Simulation summary

Task: estimate the PBEsol+DMFT at 600 K, paramagnetic result for GdRuO3 [Pnma] (double counting: following, bands: pbesol, kelvin: 600).
Answer: gap of the paramagnet by DMFT 0.0 eV, mass enhancement by DMFT 3.15, electronic heat capacity coefficient γ by DMFT, per formula unit 47.9 mJ/(mol K²), paramagnet's largest lasting local moment along one axis by DMFT 0.80 μB and largest instantaneous local moment along one axis by DMFT 1.42 μB

Q: What does r2SCAN+rVV10 give for Y₂Sc₂ZrP₃ [I-4m2, No. 119]?
A: The energy of formation is -1.25 eV per atom.

Q: What does r2SCAN+U give for Be4MnO5 [R3m]?
A: The gain of a spin spiral over the lowest collinear order is 51.0 meV per magnetic atom, the twist of the spin spiral is 434 ° per nm, the period of the spin spiral is 8 Å and the angle from collinear of the spiral's nearest spins that turn is 60 °.

Task: estimate the DFT-r2SCAN result for CuV4O10 [C2/m] (remark: the magnetic order is undecided).
Answer: net moment 0.00 μB per atom

Q: What does r2SCAN+U give for GaAlVO₄ [Imma, No. 74]?
A: The net moment is 0.00 μB per atom.

Q: What does DFT-r2SCAN give for Ba₂AgSbO₅ [Cmmm, No. 65]?
A: The calculated least direct gap is 1.19 eV.

Task: estimate the r2SCAN+rVV10 result for InSnBSe5 [P3].
Answer: calculated band gap 0.33 eV

Q: What does DFT-r2SCAN give for Nb₅B₃ [Cmcm, No. 63]?
A: The density is 7.89 g/cm³, the energy above competing phases is 37 meV/atom, the cohesive energy is 6.97 eV/atom and the states at Fermi level is 0.41 per eV per atom.